DFT results

Crystal & System & Functional & Remark & Result \\
\hline
Ru(0001), with a full layer of H in fcc hollows & C atom (in C8H23N2Si; bonded to 2 H, N and C; C-N 1.46 Å, C-C 1.52 Å; one of 2 alike) of reacted SiH2(NEt2)2 (turned into C8H23N2Si (with H from the slab, on Ru)), coverage 0.63 per nm² & RPBE ΔSCF on r²SCAN+rVV10 geometries & its lab check passed, but had no case like this; other products may be lower; the hole is probably overscreened in this small cell & BE(C 1s) relative to the Fermi edge with single-line experimental calibration 285.94 eV \\
monoclinic HfO$_{2}$($\bar{1}$11) hydroxylated to 2.3 bridged and 2.3 terminal OH groups/nm² & C atom (in C9H23HfN3; bonded to 2 H, N and C; one of 2 alike) of the adsorbed product of the step O-Hf(NEtMe)3* + O → O-Hf(NEtMe)2(NMeCHMe)* + OH (earlier: Hf(NEtMe)4 binds at O-H and loses NEtMe as HNEtMe), areal coverage of 0.76 per square nanometer & PBEsol ΔSCF on r²SCAN+rVV10 geometries & its lab check passed, but had no case like this; the product may have lower forms & binding energy E$_{b}$ of the carbon 1s level with respect to the vacuum level of the surface without adsorbates (calibrated to one measured line) 290.36 eV \\
a-SiO$_{2}$ terminated by OSi(CH3)3 (2.1 nm⁻²) and OH (2.1 nm⁻²) & surface C atom (bonded to 3 H, and to C of the adsorbate; 1.2 Å above the adsorbate-free surface's top heavy atom) beside reacted benzaldehyde (turned into C8H9O (with CH3 from the slab, on Si)), areal coverage of 0.69 per square nanometer & r²SCAN ΔSCF on r²SCAN+rVV10 geometries & its lab check passed, but had no case like this; one small patch, and a learned potential made the glass; the surface is metastable, as it has a lower form; other products may be lower & binding energy E$_{b}$ of the carbon 1s level with respect to the vacuum level of the surface without adsorbates (calibrated to one measured line) 289.77 eV \\
hydroxylated β-Ga$_{2}$O$_{3}$(010) surface with 5.8 terminal and 5.8 bridging OH groups per nm² & C atom (in C2H5O; bonded to 3 H and C) of the adsorbed product of the step OH* + EtOH → OEt* + H2O, areal coverage of 0.73 per square nanometer & r²SCAN ΔSCF on r²SCAN+rVV10 geometries & its lab check passed, but had no case like this; the product may have lower forms & binding energy E$_{b}$ of the carbon 1s level with respect to the vacuum level of the surface without adsorbates (calibrated to one measured line) 289.65 eV \\
clean Ir(111) & C atom (in C2H6N; bonded to 3 H and N; one of 4 alike) of the adsorbed product of the step Ti(NMe2)3* → Ti(NMe2)2* + NMe2* (earlier: Ti(NMe2)4 dissociates at its bond to NMe2), areal coverage of 0.98 per square nanometer & RPBE ΔSCF on r²SCAN+rVV10 geometries & its lab check passed, but had no case like this; the product may have lower forms & BE(C 1s) relative to the Fermi edge with single-line experimental calibration 284.86 eV \\
a-Al$_{2}$O$_{3}$ with OH coverage of 7.2 nm⁻² & C atom (bonded to N and 3 C; C-N 1.44 Å, C-C 1.53 to 1.54 Å) of intact adsorbed Mo(NtBu)2(NMe2)2, areal coverage of 0.45 per square nanometer & r²SCAN ΔSCF on r²SCAN+rVV10 geometries & its lab check passed, but had no case like this; one small patch, and a learned potential made the glass; the surface is metastable, as it has a lower form; at best metastable, as a reacted form is lower; a bond of the surface opens & binding energy E$_{b}$ of the carbon 1s level with respect to the vacuum level of the surface without adsorbates (calibrated to one measured line) 291.75 eV \\
hydroxylated (001) face of anatase-phase TiO$_{2}$ bearing 4.7 terminal OH groups per square nanometer & C atom (in C11H18OTi; bonded to 3 H and C; one of 5 alike) of the adsorbed product of the step O-H* + O-Ti(C5Me5)(OMe)2* → (O)2Ti(C5Me5)(OMe)* + MeOH (earlier: Ti(C5Me5)(OMe)3 binds at O-H and loses OMe as MeOH), areal coverage of 0.78 per square nanometer & HSE06 ΔSCF on r²SCAN+rVV10 geometries & its lab check passed, but had no case like this; the real surface's full reconstruction is left out; the product may have lower forms & binding energy E$_{b}$ of the carbon 1s level with respect to the vacuum level of the surface without adsorbates (calibrated to one measured line) 290.39 eV \\
Si$_{0.5}$Ge$_{0.5}$(100)-(2×1) with the dangling bond of every dimer atom saturated by one H & C atom (in C4H10AlO; bonded to H, O and 2 C) of the adsorbed product of the step Si-H* + AlMe2(OiPr) → Si-AlMe(OiPr)* + CH4, areal coverage of 0.82 per square nanometer & HSE06 ΔSCF on r²SCAN+rVV10 geometries & its lab check passed, but had no case like this; one random arrangement of the alloy; the product may have lower forms & binding energy E$_{b}$ of the carbon 1s level with respect to the vacuum level of the surface without adsorbates (calibrated to one measured line) 290.88 eV \\
OH-terminated m-ZrO$_{2}$($\bar{1}$11) (4.5 bridging OH nm⁻²) & C atom (bonded to 2 H and 2 C; one of 2 alike) of intact adsorbed BuPO3H2, areal coverage of 0.75 per square nanometer & HSE06 ΔSCF on r²SCAN+rVV10 geometries & its lab check passed, but had no case like this; at best metastable, as a reacted form is lower & binding energy E$_{b}$ of the carbon 1s level with respect to the vacuum level of the surface without adsorbates (calibrated to one measured line) 290.17 eV \\